compound & space group & functional & result \\
\hline
NiVF4 & No. 18 & r²SCAN+U & maximum local moment m_max 2.26 μ_B; Js 0.00 T; E(lowest non-FM order) − E(FM) -22 meV per magnetic atom \\
LiNi2O(PO4) & No. 109 & r²SCAN+U & calculated smallest direct band-gap energy Eg,dir 3.29 eV \\